parkerite-type Pd3Bi2Se2 by r2SCAN => Se-site V_zz -2.82 ×10²¹ V/m², EFG asymmetry parameter η at the Se site 0.50
Ag4Se2S (C2/m) by r2SCAN => Drude plasma energy ħΩ_p 1.53 eV, root mean square (RMS) electron velocity on the Fermi surface 3.54 ×10⁵ m/s, bulk resistivity × electron mean free path 80.2 ×10⁻¹⁶ Ω m², ω_p,min 0.89 eV, ħω_p (max) 1.84 eV, ρ_0λ along the best axis 58.3 ×10⁻¹⁶ Ω m²
Tl3Mn2ScTe6 (C2/m) by r²SCAN+rVV10 => absolute value of eQV_zz/h at the scandium nucleus 2.41 MHz, highest NQR transition frequency for Sc 0.500 MHz
KIn4S5Cl (P21/m) by r2SCAN => absolute value of eQV_zz/h at the chlorine nucleus 11.8 MHz, highest NQR transition frequency for Cl 6.09 MHz
C10H24Ga2I6P2 (P-1) by r²SCAN+rVV10 => m* of holes at 15° from the c-axis 1.8 m₀, hole mass m_h at 27 degrees from [110] 7.1 m₀, hole mass m_h at 21 degrees from [1−10] 22 m₀
La2Ni3Sn5 (Ibam) by r2SCAN => Fermi-level density of states 0.35 per eV per atom
PdPtZn2 (P4/mmm) by r2SCAN => Pd 4d projected DOS at the Fermi level (states/eV per Pd atom) 0.11, Pt 5d projected DOS at the Fermi level (states/eV per Pt atom) 0.11, Zn 3d projected DOS at the Fermi level (states/eV per Zn atom) 0.007
Ga23O27N5 (P1) by r2SCAN => atomic volume 10.3 A^3/atom
Tl2MnSnF6 (R-3) by r²SCAN+U => distance to the convex hull 80 meV/atom, mass density 6.64 g cm⁻³, formation energy with SOC -2.293 eV atom⁻¹
AgAl5 (P4/mmm) by r2SCAN => absorptive part of the interband relative permittivity at 3 eV 8.6, absorptive part of the interband relative permittivity at 5 eV 1.7
Y2NiIr4Ge3 (P-4m2) by r2SCAN => elastic stiffness constant C11 242 GPa, elastic stiffness constant C12 134 GPa, elastic stiffness constant C13 152 GPa, elastic stiffness constant C33 254 GPa, elastic stiffness constant C44 47.7 GPa, elastic stiffness constant C66 74.1 GPa
C12H22Br2MgN10O6 (P-1) by r²SCAN+rVV10 => elastic stiffness constant C24 1.8 GPa, elastic stiffness constant C25 -0.2 GPa, elastic stiffness constant C26 13.5 GPa, elastic stiffness constant C34 -2.0 GPa, elastic stiffness constant C35 3.2 GPa, elastic stiffness constant C36 -1.7 GPa
Tl2AgSbBr6 (P21/c) by r²SCAN+rVV10 => average QTAIM charge of Tl 0.71 e, average QTAIM charge of Ag 0.55 e, average QTAIM charge of Sb 1.40 e, average QTAIM charge of Br -0.56 e
Tb5V2O12 (P-1) by r²SCAN+U => electron density-of-states effective mass 24 m₀, conduction-band effective DOS at room temperature 3e+21 per cm³, ΔE to next CB (same spin) 0.31 eV, hole effective mass m_p* 9.7 m₀, m*_DOS,h 11 m₀, effective valence band density of states (300 K) 9.8e+20 per cm³
Fe2Nb2O7 (C2/m) by r²SCAN+U => average QTAIM atomic volume of Fe 10.7 Å3, average QTAIM atomic volume of Nb 10.4 Å3, average QTAIM atomic volume of O 15.7 Å3
Sr3RuC4 (C2/m) by r2SCAN => atomic volume 18.6 A^3/atom
Y6Al2Sb (Immm) by r2SCAN => occupation n_5p per Sb atom 3.7, centre of gravity of the occupied Sb 5p states with respect to the Fermi energy -3.13 eV
FrRb2PtO2 (Pnnm) by r²SCAN+rVV10 => magnetic moment 0.00 μ_B/atom
ScZrFeNi (P4mm) by r2SCAN => absorptive part of the interband relative permittivity at 0.5 eV 38, absorptive part of the interband relative permittivity at 0.75 eV 35, absorptive part of the interband relative permittivity at 1 eV 29, absorptive part of the interband relative permittivity at 1.25 eV 28, absorptive part of the interband relative permittivity at 1.5 eV 23, absorptive part of the interband relative permittivity at 2 eV 16
C10H8N8Pt (C2/c) by r²SCAN with spin–orbit coupling => hole-band spin splitting 0.00 meV, valence-band linear Rashba/Dresselhaus spin-splitting coefficient 0.00 eV Å, magnitude of the conduction-band spin splitting 0.00 meV, k-linear conduction-band spin-splitting coefficient 0.00 eV Å
Rb2LiFeH6 (P-3m1) by r2SCAN => electron effective mass 5.80 m₀
C26H36Al2Cl6N2 (P-1) by r²SCAN+rVV10 => distance between the nearest hydrogen and carbon atoms 1.08 Å, distance between the nearest nitrogen and carbon atoms 1.29 Å, shortest C–C bond length 1.38 Å, distance between the nearest nitrogen and aluminum atoms 1.99 Å, distance between the nearest aluminum and chlorine atoms 2.11 Å
FeInUS3 (Cmcm) by HSE06 => calculated band gap in one spin channel 2.81 eV
LiLaGe (P-62m) by r2SCAN => La 5d projected DOS at the Fermi level (states/eV per La atom) 0.023, La 4f projected DOS at the Fermi level (states/eV per La atom) 0.004, Ge 4s projected DOS at the Fermi level (states/eV per Ge atom) 0.00, Ge 4p projected DOS at the Fermi level (states/eV per Ge atom) 0.021
Ba3SbO (Pm-3m), recoil-free γ-ray resonance absorption by antimony-121 by r²SCAN+rVV10 => isomeric shift of Sb referred to InSb 1.33 mm/s, nuclear quadrupole coupling constant of antimony 0.00 mm/s
Sr2CoIrO6 (P-1) by r²SCAN+U => hole mass m_h at 14 degrees from [1−1−1] 2.6 m₀, hole mass m_h at 16 degrees from [11−1] 3.4 m₀, hole mass m_h at 5 degrees from [1−11] 6.2 m₀
CaCu6Ga12 (R-3m) by r2SCAN => Drude plasma energy ħΩ_p 4.79 eV, root mean square (RMS) electron velocity on the Fermi surface 7.30 ×10⁵ m/s, bulk resistivity × electron mean free path 16.8 ×10⁻¹⁶ Ω m², ω_p,min 3.94 eV, ħω_p (max) 5.16 eV, ρ_0λ along the best axis 14.8 ×10⁻¹⁶ Ω m²
Y3Co2Sn4 (C2/m) by r2SCAN => compression modulus 77 GPa
ZrTiTe3 (Cmc21) by r²SCAN+rVV10 => occupation n_5p per Te atom 4.4, centre of gravity of the occupied Te 5p states with respect to the Fermi energy -3.11 eV
LuBr3 (C2/m) by r²SCAN+rVV10 => average QTAIM charge of Lu 2.04 e, average QTAIM charge of Br -0.68 e
Au5Sn (P-1) by r2SCAN => Fermi-level density of states 0.32 per eV per atom
La3Pd4Zn4 (Immm) by r2SCAN => elastic stiffness constant C11 124 GPa, elastic stiffness constant C12 82.5 GPa, elastic stiffness constant C13 62.4 GPa, elastic stiffness constant C22 108 GPa, elastic stiffness constant C23 60.5 GPa, elastic stiffness constant C33 131 GPa